DFT results

| Crystal | Space group | Functional | Minimum plasma energy ħω_p over all directions [eV] | ωp (maximum over directions) [eV] | r.m.s. velocity on the Fermi surface [10⁵ m/s] | Product of bulk resistivity and electron mean free path [10⁻¹⁶ Ω m²] | ρ × λ (best axis) [10⁻¹⁶ Ω m²] | Resistivity times electron mean free path along the axis where the product is largest [10⁻¹⁶ Ω m²] |
|---|---|---|---|---|---|---|---|---|
| PdSbAs | P213 | r2SCAN | 2.51 | 2.51 | 4.45 | 36.9 | 36.9 | 36.9 |
| FeB-type LaSi | Pnma | r2SCAN | 2.47 | 3.58 | 3.33 | 19.5 | 14.2 | 29.0 |
| Li6B3Sb | C2/m, No. 12 | r2SCAN | 0.94 | 6.92 | 9.77 | 28.0 | 10.1 | 529.6 |
| Li2ZnAl | F-43m, No. 216 | r2SCAN | 7.26 | 7.26 | 11.32 | 10.7 | 10.7 | 10.7 |
| Hf3Ir | I-42m, No. 121 | PBEsol | 1.67 | 2.35 | 1.58 | 23.0 | 15.7 | 29.8 |
| Mn2BiSb | P-6m2, No. 187 | r2SCAN | 4.21 | 4.58 | 6.58 | 18.0 | 17.7 | 18.7 |
| Hf2GeSiTe2 | P-4m2, No. 115 | r2SCAN+rVV10 | 1.24 | 4.31 | 7.60 | 30.7 | 21.9 | 158.1 |
| La2NH | R-3m, No. 166 | r2SCAN | 2.49 | 3.39 | 3.93 | 20.7 | 17.6 | 31.8 |
| Y2ThIrBr3 | P2_1/m, No. 11 | PBEsol | 0.42 | 1.33 | 1.40 | 101.1 | 47.8 | 304.0 |
| Hf2Ni | I4/mcm, No. 140 | r2SCAN | 1.87 | 2.29 | 2.22 | 29.4 | 24.0 | 33.2 |
| Ca2Cu2I | P63/mmc | r2SCAN | 1.06 | 4.70 | 6.12 | 21.0 | 14.5 | 187.9 |
| CaZnSi | P6_3/mmc, No. 194 | r2SCAN | 1.22 | 1.67 | 3.61 | 92.3 | 91.5 | 94.0 |
| Li2HfH4 | R-3m, No. 166 | r2SCAN | 1.42 | 4.49 | 6.53 | 23.6 | 16.6 | 150.0 |
| Sr7Ti9P4O16 | P4/mmm | r2SCAN | 0.35 | 2.51 | 2.71 | 34.2 | 23.3 | 589.1 |
| Zr3Ru3SiAs2 | P-62m, No. 189 | r2SCAN | 2.31 | 4.90 | 3.54 | 16.1 | 8.3 | 30.2 |
| In4Sn | R-3m, No. 166 | r2SCAN+rVV10 | 8.02 | 8.27 | 12.17 | 9.6 | 9.0 | 10.8 |